[DFT-HSE06] Ga3In3N3PAs2 (P1) (remark: doubtful: it includes the strain energy of another functional's geometry): energy of mixing ΔE_mix (reference states: In6N3PAs2 and Ga6N3PAs2, both in space group P31m) = 64.04 meV per atom